First-principles data

- zircon (ZrSiO4), point defect H_i, growth conditions most conducive to defect formation: r2SCAN with HSE06 band edges ΔH_f (E_F = E_VBM + E_g/2) 1.34 eV
- wurtzite ZnO (P63mc), vacancy of O next to interstitial H: hybrid DFT (HSE06) metastable (+3/+2) charge transition level above the VBM 1.59 eV, metastable (+3/+2) charge transition level below the CBM 0.94 eV
- tetragonal Ba3SrTi4O12 (I4mm, No. 107), point defect V_O, Wyckoff site 8c, atomic coordinates 0.25, 0.25, 0.48: DD-RSH-CAM (remark: further charges may be stable; By its imaginary polar vibration the perfect crystal would distort at 0 K, and these numbers are for the undistorted form) emission bandwidth at 300 K for hole capture by a center of charge +1 0.73 eV
- hexagonal CaCuP (P63/mmc, No. 194), point defect Ca_Cu, growth conditions most conducive to defect formation: r2SCAN with HSE06 band edges energy of formation for net charge +1 with the electron chemical potential at the VBM 2.35 eV, energy of formation for net charge 0 with the electron chemical potential at the VBM 2.73 eV
- orthorhombic SnO (Pmn21, No. 31): r2SCAN+rVV10 monolayer electron affinity χ 2.80 eV, layer thickness d (between outermost atomic centres) 2.64 Å, interlayer spacing in the crystal 5.76 Å, minimum interlayer atom–atom distance 3.92 Å
- monoclinic SbAsTe3(0 0 1) slab (C2/m, No. 12), outermost layer As, subsurface Te: r2SCAN+rVV10 unoccupied surface-state position below the conduction band edge 0.14 eV, isotropic surface stress f (tensile positive) -0.1 N/m
- monoclinic Be2Ge2AsP3 (C2, No. 5), interstitial beryllium (Be_i) diffusion, ion charge: 2, path: the easiest: r2SCAN on a learned potential's paths diffusion energy barrier 0.30 eV
- wurtzite-stannite Cu2CdGeS4 (Pmn21), Cu on Cd's site, in the growth that favours it most: r2SCAN with HSE06 band edges energy of formation for net charge 0 with the electron chemical potential at the VBM 0.92 eV, energy of formation for net charge -1 with the electron chemical potential at the VBM 1.01 eV
- tetragonal HfGa2 (I41/amd, No. 141), neutral point defect V_Ga, 8e site (0, 0.25, 0.12), under Ga-rich conditions: DFT (r2SCAN) unrelaxed E_form 1.28 eV
- monoclinic Ba3Se4I2(1 1 0) slab (C2/c, No. 15), outermost layer I, subsurface Se, from the bulk band edges: hybrid DFT (HSE06) ionization potential (IP) 5.81 eV
- Ba2Y0.5Tm0.5RuO6 (Fm-3m), random alloy: DFT (r2SCAN) atomic volume 14.4 Å^3/atom
- LaMgPdGe2 (I-4m2), (001) surface, ending in half a plane of Ge over La and, on the other side, ending in half a plane of Ge over MgPd: DFT (r2SCAN) mean surface energy γ 1.17 J m⁻², mean direction-averaged surface stress (tensile positive) 1.1 N/m
- tetragonal zircon BiVO4, point defect Pb_Bi, growth conditions most conducive to defect formation: r2SCAN with HSE06 band edges (remark: further charges may be stable) energy of formation for net charge +1 with the electron chemical potential at the VBM 0.46 eV, energy of formation for net charge 0 with the electron chemical potential at the VBM 1.56 eV, energy of formation for net charge -1 with the electron chemical potential at the VBM 2.46 eV
- fluorite CaF2, La_Ca-La_Ca complex: hybrid DFT (HSE06) (+2/+1) charge transition level above the VBM 7.65 eV, (+2/+1) charge transition level below the CBM 1.80 eV, (+1/0) charge transition level above the VBM 7.98 eV, (+1/0) charge transition level below the CBM 1.47 eV
- monoclinic AgGaTeSe (Cc, No. 9), point defect Ni_Ga: r2SCAN+rVV10 with HSE06 band edges ZPL energy for electron capture by the 0 charge state 0.81 eV, relaxation energy E_rel (electron capture, initial charge 0) 0.14 eV, average phonon energy for electron capture in charge state 0 17 meV, lower bound on the electron–phonon coupling strength (Huang–Rhys S) for electron capture at defect charge 0 8.0, classical barrier for nonradiative electron capture in the 0 charge state 0.82 eV, free-to-bound emission peak (radiative electron capture, initial q = 0) 0.67 eV
- InSiSe3 (P-31m), interstitial H: DD-RSH-CAM (+1/-1) charge transition level above the VBM 1.64 eV, (+1/-1) charge transition level below the CBM 0.27 eV